compound & symmetry & case & method & remark & result \\
\hline
Hf$_4$TaNb$_3$N$_8$ & Pm & neutral antisite Ta on the Nb sublattice (Ta$_{\mathrm{Nb}}$) (site 3 of 3), 32-atom supercell, elemental reference states & MACE-MPA-0 (machine-learned potential) & - & energy of formation 0.06 eV \\
BaPt$_2$In (10$\bar{1}$0) surface & P6$_3$/mmc & film 12.0 angstroms in thickness & rMS-RPBEl & - & E$_{vac}$ − E$_F$ 3.33 eV \\
V$_8$Ni & I4/mmm & - & r²SCAN & - & lowest optical-branch frequency at the BZ center (negative for an imaginary mode) 167.7 cm^-1 \\
TaCrFe2Ir12 & Pmm2, No. 25 & - & BEEF-vdW & not the ground state & magnetic moment per atom 0.48 μB per atom \\
Zr2TiSe6 & P-3m1 & - & LDA (VWN) & - & computed gap between the highest occupied and lowest unoccupied levels 0.000 eV \\
Cd2ZnS2Se & P3m1 & neutral Cd vacancy (next to 1 S and 3 Se), 24-atom cell, from the pure elements & SevenNet-l3i5 (machine-learned potential) & - & energy of formation 2.63 eV \\
NiCu$_{15}$ & P$\bar{6}$m2 & neutral H in an interstitial position (H$_{\mathrm{i}}$), periodic cell with 48 atoms & BEEF-vdW & - & D(E) averaged from about 0.4 eV below to about 0.4 eV above E$_F$ 0.328 states/eV per atom \\
Ca$_2$LaN$_2$ (11$\bar{2}$0) surface & R$\bar{3}$m & film 3.7 angstroms in thickness & PET-OMAD-S (machine-learned potential) & - & surface energy 0.53 J/m2 \\
Ba$_2$Mg$_4$InGa$_3$ & P$\bar{4}$m2 & - & HSE12s & - & D(E) averaged from about 0.4 eV below to about 0.4 eV above E$_F$ 0.549 states/eV per atom \\
Ti$_3$Co$_3$NiPtAl$_2$ & Cm & - & GAM & doubtful: it includes the strain energy of another functional's geometry & formation enthalpy -0.44 eV/atom \\
NaSmSe$_2$ & R$\bar{3}$m & - & optPBE-vdW & - & magnetic moment per atom 1.25 μB per atom \\
MgNi5 & Cmmm & - & PET-OMat-S (machine-learned potential) & - & lowest optical-branch frequency at the BZ center (negative for an imaginary mode) 162.3 cm^-1 \\
Nb5Bi & C2/m & Sb substituting for Bi, 1 in 4 & HSE & doubtful: it includes the strain energy of another functional's geometry & energy of substitution -1.12 eV \\
Sc$_8$Si & I4/mmm & - & r²SCAN & - & average volume per atom 22.8 Å³/atom \\
BaEu$_3$Ti$_4$O$_{10}$ & I4/mmm & - & GGA-PBEsol & - & D(E) averaged from about 0.4 eV below to about 0.4 eV above E$_F$ 1.231 states/eV per atom; degree of spin polarisation around E$_F$ 73.17 %; largest single-site spin moment (m$_{max}$) 6.700 μB; formation energy referenced to the P4/mmm phases of Ba$_2$Ti$_2$O$_5$ and Eu$_2$Ti$_2$O$_5$ 33.10 meV/atom \\
Ni$_4$In$_6$BiSb & Amm2 & - & optPBE-vdW & doubtful: it includes the strain energy of another functional's geometry & formation energy referenced to the Fmm2 phases of Ni$_2$In$_3$Bi and Ni$_2$In$_3$Sb -1.350 meV/atom \\
InAl$_3$P$_2$As$_2$ & P3m1 & substitutional S impurity at the P site (S$_{\mathrm{P}}$) (next to 1 Al and 3 In), on 1 of 18 sublattice sites & r²SCAN & - & a 4.011 Å; c 13.20 Å; mean dopant-site bond length (CN = 4) 2.543 Å; lattice volume change on a per-atom basis 0.056 % \\
Ti$_6$Zn$_7$ & R$\bar{3}$m & - & MACE-MPA-0 (machine-learned potential) & - & formation enthalpy -0.16 eV/atom \\
Mg$_3$Sn$_5$O$_8$ & Cmm2 & 2D form, 2-layer slab & LDA & doubtful & conduction band minimum below the vacuum level 3.36 eV \\
HfZr$_2$Rh$_2$NiAl$_3$ & Cm & neutral antisite Hf on the Rh sublattice (Hf$_{\mathrm{Rh}}$), periodic cell with 27 atoms & GGA-PBEsol & - & D(E) averaged from about 0.4 eV below to about 0.4 eV above E$_F$ 0.570 states/eV per atom \\
Mg$_3$BN$_3$ (0001) surface & P6$_3$/m & film 4.5 angstroms in thickness & sX-LDA & - & ionization potential (IP) 5.48 eV \\
Na$_2$LiRhH$_6$ & P$\bar{3}$m1 & neutral antisite Li on the Na sublattice (Li$_{\mathrm{Na}}$), periodic cell with 60 atoms & DD-PBE0 & - & computed widest DOS gap near the Fermi level E$_F$ 5.282 eV; computed gap between the highest occupied and lowest unoccupied levels 5.282 eV \\
Ca3TaN3 & Cmcm & (001) surface, 12.7 Å film & r²SCAN & - & conduction band minimum below the vacuum level 2.80 eV \\
Ga$_3$N$_2$P & R3 & - & r²SCAN & - & a 5.902 Å; c 16.77 Å \\